Simulation summary

Ta in Im-3m, neutral Ta vacancy, 32-atom cell by r²SCAN → density of states within about 0.4 eV of the Fermi level 1.138 states/eV per atom
Mn2CoPtNi12 in I4/mmm by GGA-PBE → density of states within about 0.4 eV of the Fermi level 1.273 states/eV per atom, spin polarisation near the Fermi level -43.14 %, largest spin moment on one atom 3.370 μB, energy of mixing from MnCoNi6 and MnPtNi6 in the P4/mmm structure 3.773 meV/atom
Sn2CGe in P3m1 by GGA-PBE → density of states within about 0.4 eV of the Fermi level 0.224 states/eV per atom
pyrite-type RhSe2 in Pa-3, Sb substituting for Se, 6.25% Sb by GGA-PBE → density of states within about 0.4 eV of the Fermi level 0.626 states/eV per atom
SiAl$_7$ in P4/mmm, No. 123, mercury-on-silicon substitution (HgSi), substituted fraction x = 1/8 by r²SCAN → density of states within about 0.4 eV of the Fermi level 0.379 states/eV per atom
In$_4$Ag$_3$ in Amm2, No. 38 by PW91 → density of states within about 0.4 eV of the Fermi level 0.340 states/eV per atom
MoReSn2S8 in P3m1, neutral S vacancy (site 2 of 8), 36-atom cell by DFT-LDA → density of states within about 0.4 eV of the Fermi level 0.347 states/eV per atom
TiNbSr$_2$O$_6$ in P4/mmm, No. 123 by GGA-PBE → density of states within about 0.4 eV of the Fermi level 0.210 states/eV per atom
FeB-type ZrSi, tungsten-on-zirconium substitution (WZr), 12.5% W doping by BLYP → density of states within about 0.4 eV of the Fermi level 0.391 states/eV per atom
Al$_8$C$_3$SiGe$_2$ in Cm, No. 8 by DFT-LDA → density of states within about 0.4 eV of the Fermi level 0.177 states/eV per atom
D03 AlFe$_3$, indium-on-aluminum substitution (InAl), substituted fraction x = 1/8 by WC (remark: doubtful: the average over energy may be far from the value at the Fermi level itself, and can even change the other way) → density of states within about 0.4 eV of the Fermi level 1.026 states/eV per atom, spin polarisation near the Fermi level -20.98 %
ZrHfSe$_2$Te$_2$ in P$\bar{3}$m1, No. 164, neutral selenium vacancy (VSe), calculated in a cell of 24 atoms by r²SCAN+D3(BJ) → density of states within about 0.4 eV of the Fermi level 0.453 states/eV per atom